Computed values

With r2SCAN+rVV10, we obtain for LaSb3O6(PO4)2 [R-3m] an elastic shear modulus of 48 GPa and an E of 127 GPa.

With r²SCAN, we obtain for a (12-38)-oriented surface of TiTa₃Re₄ [R-3m] an electron work function of 4.12 eV.